Simulation summary

compound & symmetry & case & method & remark & result & measured \\
\hline
bare Pt(111) surface & - & surface Pt atom (bonded to 9 Pt, and to Mo of the adsorbate; 0.1 Å above the adsorbate-free surface's top heavy atom; one of 2 alike) beside the adsorbed product of the step MoO2Cl2 → MoOCl2* + O*, coverage = 0.94/nm2 & r²SCAN+rVV10 & the program warned about the relaxation's electronic state; the product may have lower forms & d_min(Pt–Pt) 2.70 Å; longest Pt–Pt bond length 2.87 Å; Pt(surface)-Mo(adsorbate) bond distance 2.61 Å & - \\
gas-phase dissociative electron attachment e⁻ + V(OMe)2 → V(OMe) + OCH3⁻ & - & - & B2GP-PLYP-D3(BJ)//ωB97X-D3(BJ) & not checked against measurements & E_th (thermochemical, 0 K) 3.45 eV & - \\
Hf0.5Zr0.5O2:Te (3.12 cat%) in the monoclinic P21/c phase & - & relaxed lattice parameters and positions (zero stress), one Zr16Hf15TeO64 SQS, no configurational averaging & GGA-PBEsol & not checked against measurements & energy referenced to the polar Pca21 structure -57.1 meV per formula unit & - \\
gas-phase dissociation SnHMe2 → SnMe2 + H & - & - & PBE0-D3(BJ)//ωB97X-D3(BJ) & not checked against measurements & dissociation energy at 0 K 1.94 eV & - \\
clean monoclinic WO3(001) & - & ordered monolayer of the sulfonic acid C8H18O3S (R-SO3H → RSO3* + H*, R = octyl, H* on a surface anion), molecules packed at 1.84 per nm², 1 to a cell & rev-vdW-DF2 & this kind of calculation missed its lab check; protons moved, so the layer isn't quite the equation's product & monolayer thickness (top atom of the uncoated surface to top atom of the molecules, excluding H) 5.1 Å & - \\
the gas-phase reaction TiCl3(NHiPr) → TiCl3(NH2) + propene & - & - & CCSD(T)//PBE0-D3(BJ) & not checked against measurements & 298 K reaction enthalpy 90.5 kJ mol⁻¹ & - \\
SiMe3(OH) adsorbed on bare cubic TaN(100), distorted & - & intact molecule, surface coverage 0.65 nm^-2 & r²SCAN+rVV10 & the thin slab distorts; the surface is metastable, as it has a lower form; at best metastable, as a reacted form is lower in r2SCAN+rVV10 & shortest bond from adsorbate O to surface Ta 2.21 Å; largest change in Si-O bond length on adsorption 0.036 Å; largest change in O-H bond length on adsorption 0.021 Å & - \\
unsupported (111) nanosheet comprising 5 cationic layers of orthorhombic Pca21-HfO2 & - & polar axis ∥ c, 1×2 cell (90 Å²), OH⁻ adsorption on the (+) face and H⁺ adsorption on the (−) face, 1 each per cell & r²SCAN+rVV10 & the same calculation in HSE06 missed its lab check; sensitive to the arrangement of H; the k-mesh can miss a band edge & ionization energy from the bulk VBM at the positive polar surface 6.62 eV; bulk-referenced IP on the negative side of the polarization 7.53 eV & - \\
the reaction Cu(Cp)* → Cu(cyclo[CCHCHCHCH])* + H* on Al-terminated θ-CuAl2(001) & - & - & harmonic transition-state theory on rev-vdW-DF2 & this method missed its lab check on barriers & log10 of the rate constant of the forward reaction in s⁻¹ at 200 °C -0.5; log10 of the rate constant of the forward reaction in s⁻¹ at 300 °C 1.7; log10 of the rate constant of the forward reaction in s⁻¹ at 400 °C 3.3; base-10 logarithm of the per-site reverse rate constant in s⁻¹ at 300 °C and unit coverages 2.0 & - \\
oxygen vacancy in 3:1:2 amorphous In-Ga-Zn oxide (In:Ga:Zn cation ratio) & - & number of atoms: 168, sample index: 7, Fermi level: CBM, reference: ½O2 & HISS & a learned potential made the glass; not checked against measurements; the highest saddle's energy is only estimated & E_f + E_m (lowest formation energy, long-range migration barrier), q = +2 4.03 eV & - \\
diamond-cubic Ge & Fd-3m & Er on Ge's site & r²SCAN with HSE06 band edges & an unsure finite-size correction; not converged with the cell's size; spin-orbit coupling matters here, and is left out; a charge may not be stable; this method missed its lab check; 4f levels left out & trap level E_t − E_v (+/-) 0.06 eV; trap depth E_c − E_t (+/-) 0.70 eV & - \\
α-cristobalite SiO2(101) with 4.9 Si-CH3 per nm² & - & etch step (*O)3Si(CH3) + H2O(g) → (*O)2Si(CH3)(OH) + *OH (H2O breaking the Si-O back bond), 1.63 nm² supercell & HSE06-D3(BJ)//r²SCAN+rVV10 with a CCSD(T) cluster correction & r2SCAN+rVV10 missed its lab check on barriers; a lower path may exist & energy barrier from the adsorbed reactants to the transition state 1.93 eV; ΔE‡ measured from the separated reactants 1.62 eV; backward activation energy E_a,b 0.47 eV; E_a,overall (largest value of later-state energy minus earlier-state energy) 1.93 eV & - \\
amorphous In-Ga-Zn-O (In:Ga:Zn = 10:1:1) & - & In atom (with a share of the trapped electrons; neighbours O at 2.16, 2.17, 2.35 and 2.48 Å; nearest metal Zn at 2.57 Å; 2.58 Å from the defect) at interstitial H (charge -1; as a hydroxyl; nearest metals In at 2.6 Å, Ga at 2.6 Å, Ga at 2.8 Å, In at 2.8 Å and In at 3.1 Å) & r²SCAN & not checked against measurements; a learned potential made the glass; it may ionize in a larger cell; metals trap two of the electrons, and in HSE06 such forms are almost never as stable as charge +1; includes a lasting rearrangement of the glass; without the cell's charged background, about 0.2 eV higher per unit of positive charge; with the core hole its sign may differ & initial-state In 1s core-level binding energy shift relative to the In average in the defect-free film 0.52 eV; defect-induced initial-state shift in the In 1s binding energy of the same atom -0.13 eV & - \\
amorphous SiCN:H with a hydrogen content of 21 at.% (simulation cell Si46N32C26H28) & - & reaction Si-H + H2O → Si-OH + H2 of one molecule with one Si-H bond, H bound to 1 Si is displaced from Si with 1 H and 3 N ligands, at a single representative 1.46 Å bond & PBE0-D3(BJ) on r²SCAN+rVV10 geometries & the same calculation in r2SCAN+rVV10 missed its lab check on reaction energies; the glass is a bond-switching model; this glass's gap and easiest reactions may be those of defects & ΔE_r (free gas + empty glass → reacted glass + free gaseous byproduct, < 0 if favorable) -0.70 eV & - \\
a single Mo adatom on Cu(100) with Ru in a quarter of its top layer & - & - & r²SCAN+rVV10 & this method missed its lab check on metal adatoms; a lower site may have been missed; the adatom is metastable, as it's lower once it enters or rearranges the surface; the slab's magnetism may be an artefact; the added element's arrangement is assumed & atomic adsorption energy with respect to the isolated atom (negative means binding) -4.029 eV & - \\
rhodium sesquioxide & No. 60 & - & rev-vdW-DF2 & not checked against measurements & formation energy per atom -0.82 eV/atom & Rh2O3 (phase not stated): formation enthalpy = -383 kJ/mol (298 K) \\